First-principles data

## monoclinic RuFe [#12]
PBEsol results
remark: doubtful
enthalpy of mixing ΔH_mix with respect to pure P63/mmc ruthenium and P63/mmc iron: 65.07 meV/atom